1. NiTiGe$_2$ in Pmn2$_1$, #31, -1.5% (001) biaxial strain: r2SCAN volume 14.4 Å^3/atom